## α-cristobalite SiO2(101) with 4.9 single silanols per nm², etch step (*NH)2(*O)SiF + HF(g) + H2O(g) → (*NH)2SiF2 + *OH + H2O(g) (HF breaking the Si-O back bond, with H2O as the proton's relay; NH in place of two of the site's O neighbours), 1.63 nm² cell
r²SCAN+rVV10 results
remark: not checked against measurements
coadsorption energy E_coads of both reactant molecules (negative = bound): -1.35 eV
reaction energy from separated reactants to separated products: -0.12 eV
ΔE_rxn (separated reactants → separated products, best site found): -0.24 eV
E(adsorbed products) − E(separated reactants): -0.88 eV
desorption energy of the gas-phase product: 0.76 eV